Simulation summary

SnAl₂Ru₃ (space group No. 164) | DFT (r2SCAN) | average DOS within approximately ±0.2 eV of the Fermi level: 0.589 states/eV per atom
Rh₅Nb (space group No. 65), biaxially strained by -1.2% in the (001) plane | r2SCAN+SOC | average DOS within approximately ±0.2 eV of the Fermi level: 0.746 states/eV per atom | energy relative to the unstrained structure: 5.780 meV per atom | average in-plane stress (tensile positive): -5.576 GPa
Zn₂AgAu₂Ca (space group No. 164) | DFT (LDA) | average DOS within approximately ±0.2 eV of the Fermi level: 0.305 states/eV per atom
Ta4Mo (space group R-3m), +0.75% uniaxial strain along [11-20] | HISS | average DOS within approximately ±0.2 eV of the Fermi level: 0.781 states/eV per atom | energy relative to the unstrained structure: 0.512 meV per atom | σ_uniaxial (tensile > 0): 1.544 GPa
NiPtSi (space group No. 131) | DFT (LDA) | average DOS within approximately ±0.2 eV of the Fermi level: 0.339 states/eV per atom
IrBaH₆ (space group No. 166) | DFT (PBEsol) | average DOS within approximately ±0.2 eV of the Fermi level: 0.681 states/eV per atom | degree of spin polarisation around E_F: -80.36 % | largest single-site spin moment (m_max): 0.368 Bohr magnetons
InAg₄La (space group No. 65) | DFT (r2SCAN) | average DOS within approximately ±0.2 eV of the Fermi level: 0.449 states/eV per atom | free-carrier plasma energy averaged over all directions: 4.616 eV | orientation-averaged ρλ product: 15.52 10⁻¹⁶ Ω m²
Al₂Co (space group No. 139), fixed RuAl₂ cell | DFT (LDA) | average DOS within approximately ±0.2 eV of the Fermi level: 0.559 states/eV per atom | average Fermi velocity: 2.910 10⁵ m/s
MoWTa₂C₄ (space group No. 156), fixed Ta₂WMoN₄ cell | MS-PBEl | average DOS within approximately ±0.2 eV of the Fermi level: 0.583 states/eV per atom
Mo₅W₂Ta (space group No. 139) | rMS-RPBEl | average DOS within approximately ±0.2 eV of the Fermi level: 0.473 states/eV per atom
Al₃Pt₂Ru₂Ti (space group No. 99) | HISS+SOC | average DOS within approximately ±0.2 eV of the Fermi level: 0.198 states/eV per atom
TiGe (space group No. 194) | AM05 | average DOS within approximately ±0.2 eV of the Fermi level: 0.588 states/eV per atom | average Fermi velocity: 2.938 10⁵ m/s
SnCuSr (space group No. 129) | hybrid DFT (HSE06) | average DOS within approximately ±0.2 eV of the Fermi level: 0.456 states/eV per atom | VRH shear modulus G: 27.56 GPa | Young's modulus E in the Hill approximation: 68.04 GPa | elastic stiffness c11: 97.65 GPa | elastic stiffness c12: 18.00 GPa | elastic stiffness c13: 23.02 GPa
InAuLaGe₂ (space group No. 119), fixed LaAuAgGe₂ cell | r2SCAN-L | average DOS within approximately ±0.2 eV of the Fermi level: 0.467 states/eV per atom
TaRu5 (space group P4/mmm), on the lattice of TaCu5 | hybrid DFT (HSE06) | average DOS within approximately ±0.2 eV of the Fermi level: 0.783 states/eV per atom
NbWS₂Se₂ (space group No. 156) | mBEEF | average DOS within approximately ±0.2 eV of the Fermi level: 0.467 states/eV per atom
BiZrTi (space group No. 139) | TM | average DOS within approximately ±0.2 eV of the Fermi level: 1.110 states/eV per atom
AuNb₄C₂S (space group No. 187) | DFT (r2SCAN) | average DOS within approximately ±0.2 eV of the Fermi level: 0.355 states/eV per atom
MoTiSSe₃ (space group No. 156) | r2SCAN+D3(BJ)+SOC | average DOS within approximately ±0.2 eV of the Fermi level: 0.297 states/eV per atom
Sr2MnO3 (space group Immm) | hybrid DFT (HSE06) | average DOS within approximately ±0.2 eV of the Fermi level: 0.078 states/eV per atom | degree of spin polarisation around E_F: -5.26 % | largest single-site spin moment (m_max): 3.512 Bohr magnetons
Pt2Te (space group P63/mmc), +4.5% uniaxial strain along [1-100], other dimensions held | vdW-DF-cx | average DOS within approximately ±0.2 eV of the Fermi level: 0.532 states/eV per atom
Co₂LaB₂ (space group No. 139), at 12 gigapascals | DFT (LDA) | average DOS within approximately ±0.2 eV of the Fermi level: 0.399 states/eV per atom
Au₅Y (space group No. 123) | DFT (r2SCAN) | average DOS within approximately ±0.2 eV of the Fermi level: 0.300 states/eV per atom | free-carrier plasma energy averaged over all directions: 5.769 eV | in-plane Drude plasma frequency: 5.762 eV | unscreened plasma frequency along c: 5.785 eV | orientation-averaged ρλ product: 13.47 10⁻¹⁶ Ω m² | basal-plane ρλ: 13.98 10⁻¹⁶ Ω m²
Zr₃CN₂ (space group No. 8), fixed Nb₃CN₂ cell | TPSS | average DOS within approximately ±0.2 eV of the Fermi level: 0.502 states/eV per atom